Simulation summary

Calculations on NbN (niobium nitride) (Fm-3m) (stretched along [100] with all other stress components relaxed to a constant 4 GPa hydrostatic pressure, stress and strain in excess of their hydrostatic values) with r²SCAN (remark: in r2SCAN the structure is unstable, or nearly so, even before it's strained) yield a volume change (at 15% tensile strain) of 9.5 % and a volume change (at 17.5% tensile strain) of 11.0 %.
With r²SCAN, we obtain for TaC (Fm-3m) (in shear on (110) along [1-10], other stresses relaxed) a volume change (at 1.4% shear strain) of 0.0 %, a volume change (at 3.5% shear strain) of 0.2 % and a volume change (at 7% shear strain) of 0.8 %.
With r²SCAN, we obtain for CdSe (cadmium selenide) (F-43m) ([110] tensile deformation with full transverse and shear relaxation) a volume change (at 1% tensile strain) of 0.3 %, a volume change (at 2.5% tensile strain) of 0.6 %, a volume change (at 5% tensile strain) of 1.1 %, a volume change (at 7.5% tensile strain) of 1.3 %, a volume change (at 10% tensile strain) of 1.3 % and a volume change (at 12.5% tensile strain) of 1.0 %.
Calculations on an ordered alloy with Sn on 1 of 16 Ge sites in Ge (germanium) (Fd-3m) (neutral Ge15Sn supercell, space group F-43m, (111)[11-2] shear, all other stress components relaxed) with r²SCAN yield a volume change (at 21% shear strain) of -0.7 %, a volume change (at 24.5% shear strain) of -1.1 %, a volume change (at 28% shear strain) of -1.8 %, a volume change (at 31.5% shear strain) of -2.2 %, a volume change (at 35% shear strain) of -3.0 % and a volume change (at 38.5% shear strain) of -3.8 %.
Calculations on CoAl (cobalt aluminide) (Pm-3m) (isotropic in-plane tensile strain, (110) orientation, out-of-plane lattice spacing optimized) with r²SCAN (remark: run without spin, though a magnetic state lies lower at the highest stress) yield a volume change (at 12% biaxial strain) of 16.4 %, a volume change (at 13.1% biaxial strain) of 17.5 %, a volume change (at 14% biaxial strain) of 18.1 %, a volume change (at 15% biaxial strain) of 18.7 % and a volume change (at 16% biaxial strain) of 19.2 %.
Calculations on Rh2Si (Pnma) (isostructural with Co2Si, axes chosen so that b < a < c, pulled parallel to [100], only the axial stress nonzero) with r²SCAN yield a volume change (at 15% tensile strain) of 3.9 %, a volume change (at 17.5% tensile strain) of 4.7 %, a volume change (at 18.8% tensile strain) of 5.1 %, a volume change (at 20% tensile strain) of 5.6 % and a volume change (at 22.5% tensile strain) of 6.6 %.
Calculations on an ordered alloy with V on 1 of 16 W sites in W (tungsten) (Im-3m) (charge-neutral W15V cell with Pm-3m symmetry, uniaxial tensile loading along [100], all other stress components relaxed to zero) with r²SCAN yield a volume change (at 15% tensile strain) of 5.2 %, a volume change (at 17.5% tensile strain) of 5.6 %, a volume change (at 18.8% tensile strain) of 5.8 % and a volume change (at 20% tensile strain) of 5.8 %.
Calculations on Rh (rhodium) (Fm-3m) (uniaxial strain ε_zz, z ⊥ (110), ε_xx = ε_yy = ε_xy = 0) with r²SCAN (remark: run without spin, though a magnetic state lies lower at the highest stress) yield a volume change (at 1.2% tensile strain) of 1.2 %, a volume change (at 3% tensile strain) of 3.0 %, a volume change (at 6% tensile strain) of 6.0 % and a volume change (at 9% tensile strain) of 9.0 %.
With r²SCAN, we obtain for AlN (aluminum nitride) (F-43m) ([100] tensile deformation with full transverse and shear relaxation) a volume change (at 15% tensile strain) of 6.8 %, a volume change (at 17.5% tensile strain) of 8.4 % and a volume change (at 20% tensile strain) of 10.2 %.